DFT results

gaseous PtH(GeH3)(CH3)2(cod), cod: 1,5-cyclooctadiene by ωB97X-D3(BJ) → dipole moment 4.43 D
gaseous Ir(Me-amd)(SiH3)2(CO), Me-amd: N,N'-dimethylacetamidinate by ωB97X-D3(BJ) → dipole moment 5.63 D
gaseous Mo(SiCl3)F4 by ωB97X-D3(BJ) → dipole moment 0.72 D